Calculated properties

At the PET-OMat-S (machine-learned potential) level, In3GaSe2TeS (space group P31m) (remark: doubtful: it includes the strain energy of another functional's geometry) shows a formation energy referenced to the P3m1 phases of In3GaSe2S2 and In3GaSe2Te2 of -4.212 meV atom⁻¹.